First-principles data

In12GaSn3 [P4/mmm]
functional: r²SCAN
states at the Fermi level per eV per atom of its element (In 5s): 0.13
states at the Fermi level per eV per atom of its element (In 5p): 0.28
states at the Fermi level per eV per atom of its element (Ga 4s): 0.11
states at the Fermi level per eV per atom of its element (Ga 4p): 0.35
states at the Fermi level per eV per atom of its element (Sn 5s): 0.082
states at the Fermi level per eV per atom of its element (Sn 5p): 0.46

Cs₂MnPdBr₆ [Fm3̄m]
functional: r2SCAN+U+rVV10
mean Bader charge (Cs): 0.85 e
mean Bader charge (Mn): 1.36 e
mean Bader charge (Pd): 0.66 e
mean Bader charge (Br): -0.62 e